Relaxed structures from a DFT study of the aqueous equilibrium [Mn(C3H4N2)(H2O)5]²⁺ + C3H4N2 ⇌ [Mn(C3H4N2)2(H2O)4]²⁺ + H2O; ligand, in any protonation state: imidazole

They can include metastable forms and fragments. Learned potentials proposed many of the starting structures.

A dissolved species (6 C, 16 H, 1 Mn, 4 N and 4 O atoms, charge +2, sextet), relaxed in B3LYP-D4 in a continuum of water:
31
pbc="F F F"
Mn 0.017 -0.03 0.038
C -0.782 2.707 3.352
C -0.968 2.243 2.074
N -0.146 1.149 1.864
C 0.524 0.957 2.995
N 0.165 1.878 3.912
H -1.228 3.532 3.9
H -1.631 2.618 1.298
H 1.26 0.178 3.18
C -0.243 -2.775 -3.355
C -0.61 -2.324 -2.112
N 0.138 -1.204 -1.797
C 0.942 -0.983 -2.831
N 0.738 -1.911 -3.788
H -0.583 -3.614 -3.956
H -1.354 -2.727 -1.429
H 1.669 -0.177 -2.918
O 2.277 0.013 0.217
O -0.003 1.9 -1.157
O -2.247 -0.147 -0.084
O 0.045 -1.926 1.287
H 0.535 1.945 4.859
H 1.231 -1.96 -4.678
H 2.783 -0.263 -0.564
H 2.668 0.86 0.488
H 0.456 2.66 -0.763
H 0.316 1.854 -2.072
H -2.74 0.571 0.344
H -2.625 -0.219 -0.976
H 0.112 -2.758 0.792
H -0.715 -2.045 1.879

A dissolved species (6 C, 14 H, 1 Mn, 4 N and 3 O atoms, charge +2, sextet), relaxed in B3LYP-D4 in a continuum of water:
28
pbc="F F F"
Mn -0.47 0.027 0.682
C -1.032 2.384 -2.89
C -0.951 1.199 -2.205
N -0.706 1.469 -0.868
C -0.641 2.792 -0.751
N -0.834 3.372 -1.951
H -1.209 2.608 -3.939
H -1.05 0.182 -2.575
H -0.461 3.347 0.167
C 2.12 -3.299 -0.272
C 0.988 -2.544 -0.441
N 1.002 -1.499 0.468
C 2.124 -1.623 1.173
N 2.819 -2.697 0.752
H 2.484 -4.19 -0.776
H 0.173 -2.677 -1.148
H 2.454 -0.966 1.974
O 0.821 1.395 1.891
O -1.709 0.065 2.469
O -2.053 -1.268 -0.214
H -2.273 -2.096 0.242
H -2.655 -0.134 2.371
H 1.128 1.068 2.752
H 3.711 -3.008 1.133
H -0.833 4.376 -2.127
H -1.659 0.835 3.06
H 1.615 1.734 1.447
H -2.904 -0.852 -0.424

A dissolved species (6 C, 18 H, 1 Mn, 4 N and 5 O atoms, charge +2, sextet), relaxed in B3LYP-D4 in a continuum of water:
34
pbc="F F F"
Mn -0.028 0.113 0.06
C -2.329 2.306 -2.93
C -2.142 1.749 -1.69
N -0.894 1.155 -1.641
C -0.336 1.351 -2.831
N -1.174 2.04 -3.632
H -3.161 2.853 -3.366
H -2.817 1.736 -0.838
H 0.651 1.015 -3.137
C 1.092 -1.997 3.712
C 0.343 -1.101 2.992
N 0.809 -1.06 1.69
C 1.822 -1.917 1.625
N 2.02 -2.499 2.826
H 1.051 -2.316 4.75
H -0.492 -0.488 3.32
H 2.42 -2.138 0.744
O -0.518 -2.009 -1.15
O -0.978 1.631 1.559
O -2.177 -0.741 0.595
O 1.86 -0.362 -1.249
O 1.513 1.917 0.444
H -0.979 2.318 -4.592
H 2.736 -3.193 3.034
H 0.073 -2.746 -0.929
H -0.487 -1.942 -2.117
H -1.89 1.896 1.367
H -0.448 2.441 1.484
H -2.278 -1.005 1.523
H -2.108 -1.573 0.096
H 1.978 -1.299 -1.468
H 2.701 -0.086 -0.853
H 2.286 1.665 0.972
H 1.881 2.287 -0.374

A dissolved species (6 C, 16 H, 1 Mn, 4 N and 4 O atoms, charge +2, sextet), relaxed in B3LYP-D4 in a continuum of water:
31
pbc="F F F"
Mn 0.88 0.391 -0.179
C -2.426 -0.838 -2.773
C -1.207 -1.027 -2.171
N -0.868 0.112 -1.464
C -1.864 0.973 -1.635
N -2.82 0.433 -2.419
H -3.034 -1.478 -3.407
H -0.558 -1.899 -2.197
H -1.926 1.974 -1.212
C -0.461 -1.164 3.695
C 0.466 -0.567 2.877
N -0.056 -0.461 1.601
C -1.276 -0.985 1.646
N -1.552 -1.419 2.893
H -0.444 -1.425 4.75
H 1.463 -0.209 3.12
H -1.97 -1.067 0.813
O 2.817 0.84 0.912
O 1.93 1.334 -1.953
O 0.269 2.473 0.431
O 1.816 -1.586 -0.715
H 0.758 3.214 0.038
H 1.645 1.046 -2.835
H 2.063 -2.161 0.028
H 3.593 0.315 0.656
H 2.9 1.304 -1.974
H -2.423 -1.859 3.186
H 0.259 2.649 1.386
H 3.118 1.763 0.9
H -3.684 0.894 -2.7
H 2.594 -1.567 -1.295

A dissolved species with 12 outer waters (6 C, 40 H, 1 Mn, 4 N and 16 O atoms, charge +2, sextet), relaxed in B3LYP-D4 in a continuum of water:
67
pbc="F F F"
Mn -0.702 0.707 0.76
C -4.017 -0.679 -1.796
C -3.002 -0.884 -0.895
N -2.463 0.334 -0.529
C -3.138 1.26 -1.196
N -4.084 0.686 -1.971
H -4.682 -1.363 -2.316
H -2.628 -1.821 -0.49
H -2.973 2.334 -1.149
C -1.872 -0.944 4.673
C -1.038 -0.251 3.83
N -1.623 -0.163 2.58
C -2.79 -0.788 2.668
N -2.974 -1.271 3.915
H -1.784 -1.223 5.72
H -0.065 0.185 4.037
H -3.515 -0.91 1.867
O 1.139 1.22 1.877
O 0.19 1.575 -1.133
O -1.486 2.736 1.38
O 0.232 -1.285 0.231
H -0.944 3.534 1.157
H -0.067 1.016 -1.92
H 0.285 -1.861 1.033
H 1.773 0.482 2.049
H 1.165 1.651 -1.196
H -3.791 -1.788 4.235
H -1.64 2.783 2.336
H 1.661 1.971 1.498
H -4.732 1.182 -2.579
H 1.179 -1.138 -0.032
O -0.235 -2.44 -2.196
H -0.888 -3.154 -2.234
H -0.199 -2.139 -1.254
O 2.413 -2.395 -2.862
H 2.799 -3.213 -3.21
H 1.456 -2.583 -2.697
O 2.835 -0.973 -0.509
H 2.849 -1.568 -1.291
H 2.938 -0.067 -0.882
O 2.803 -0.951 2.29
H 2.987 -1.056 1.333
H 2.103 -1.618 2.467
O -0.68 4.062 -1.947
H -0.123 4.335 -2.692
H -0.379 3.147 -1.721
O 0.617 -2.701 2.531
H 0.026 -2.455 3.261
H 0.707 -3.685 2.563
O 0.893 -5.423 2.593
H 1.811 -5.691 2.759
H 0.667 -5.841 1.747
O 2.915 1.483 -1.775
H 2.798 1.088 -2.675
H 3.742 1.987 -1.808
O -0.394 0.111 -3.304
H 0.492 0.148 -3.724
H -0.463 -0.816 -2.983
O 2.397 3.383 0.795
H 1.615 3.976 0.693
H 2.628 3.122 -0.111
O 0.055 4.81 0.53
H -0.098 5.733 0.785
H -0.208 4.729 -0.424
O 2.317 0.077 -4.038
H 2.729 0.151 -4.912
H 2.458 -0.857 -3.744

A dissolved species with 12 outer waters (6 C, 42 H, 1 Mn, 4 N and 17 O atoms, charge +2, sextet), relaxed in B3LYP-D4 in a continuum of water:
70
pbc="F F F"
Mn -0.359 0.203 0.884
C -1.948 3.004 -2.119
C -1.683 2.636 -0.82
N -1.152 1.36 -0.811
C -1.104 0.969 -2.078
N -1.578 1.93 -2.896
H -2.364 3.913 -2.546
H -1.838 3.199 0.096
H -0.729 0.015 -2.434
C 0.448 -2.021 4.586
C -0.062 -0.953 3.886
N 0.307 -1.063 2.559
C 1.023 -2.18 2.464
N 1.131 -2.782 3.665
H 0.388 -2.297 5.636
H -0.662 -0.122 4.245
H 1.463 -2.578 1.554
O -2.558 -2.038 -2.055
O -1.626 1.416 2.3
O -2.036 -1.234 0.478
O 1.235 -0.736 -0.426
O 1.31 1.748 1.156
H -1.587 1.86 -3.927
H 1.633 -3.667 3.853
H -2.95 -2.924 -2.071
H -1.793 -2.088 -2.675
H -2.551 1.404 1.961
H -1.334 2.348 2.37
H -2.093 -2.02 1.074
H -2.184 -1.557 -0.449
H 1.098 -1.665 -0.753
H 2.072 -0.726 0.087
H 2.152 1.252 1.262
H 1.41 2.293 0.335
O 3.391 -0.086 1.2
H 4.282 0.101 0.866
H 3.523 -0.585 2.022
O -3.976 0.674 1.086
H -3.412 -0.097 0.844
H -4.667 0.313 1.662
O 0.752 -3.186 -1.408
H 0.407 -2.933 -2.299
H 1.557 -3.696 -1.581
O -1.166 1.32 -5.639
H -0.882 2.047 -6.214
H -0.332 0.869 -5.362
O 2.195 0.98 -2.39
H 1.829 0.373 -1.706
H 2.016 1.873 -2.04
O 0.024 3.725 2.511
H 0.612 2.997 2.198
H 0.241 3.852 3.447
O 1.008 -0.024 -4.608
H 1.442 0.415 -3.827
H 1.728 -0.239 -5.22
O -0.346 -2.241 -3.732
H 0.148 -1.452 -4.075
H -0.458 -2.834 -4.49
O 2.485 -5.225 4.241
H 3.411 -5.254 3.954
H 2.078 -6.001 3.825
O 1.44 3.442 -1.016
H 0.516 3.471 -1.318
H 1.521 4.245 -0.442
O 1.318 5.51 0.78
H 0.857 4.982 1.474
H 2.144 5.802 1.194
O -2.172 -3.34 2.224
H -3.071 -3.684 2.344
H -1.917 -3.017 3.104
